formula; system; method; remark; E_seg at the most stable site vs. the same site type in bulk NiSi (negative if bound) [eV]
O-containing (011) twin boundary of NiSi (structure type MnP, O in interstitial positions); number of solute atoms per unit GB area = 1.51 nm⁻²; r2SCAN meta-GGA; not checked against measurements; -0.36